DFT results

fcc Rh Σ5 (210)[001] symmetric tilt grain boundary with O segregant, solute coverage 1.24 atoms/nm²; PBEsol (remark: the same calculation in r2SCAN missed its lab check); segregation energy at the most favorable segregation site, referenced to the lowest-energy bulk Rh site (negative means segregation is favorable): -1.65 eV